self-standing graphene sheet, one impact of a neutral 5 eV Cl atom, normally incident, aimed 1.10 Å from one top-layer C atom and 1.11 Å from another, substrate temperature 0 K, depths relative to the highest substrate atom, negative above it by r2SCAN molecular dynamics (remark: one trajectory, not a mean) → depth z of the projectile 1.3 fs into the simulation -3.27 Å, depth z of the projectile 12.2 fs into the simulation -2.65 Å, depth z of the projectile 24.9 fs into the simulation -1.96 Å, depth z of the projectile 36.4 fs into the simulation -1.57 Å, depth z of the projectile 54.5 fs into the simulation -1.58 Å, depth z of the projectile 80.5 fs into the simulation -2.18 Å
adsorbate-free TiN(100), one impact of a neutral 15 eV Ar atom, normal incidence, aimed 0.1 Å from the center of the widest gap in the top layer, impact parameters 1.40 and 1.58 Å to two top-layer N atoms, slab temperature 0 K, depth measured from the topmost host atom (negative above it) by r2SCAN molecular dynamics (remark: one trajectory, not a mean) → depth z of the projectile 66.1 fs into the simulation -1.11 Å, depth z of the projectile 85.8 fs into the simulation -1.74 Å, depth z of the projectile 102.6 fs into the simulation -2.44 Å, depth z of the projectile 116.6 fs into the simulation -3.06 Å, depth z of the projectile 130.7 fs into the simulation -3.69 Å, depth z of the projectile 144.7 fs into the simulation -4.31 Å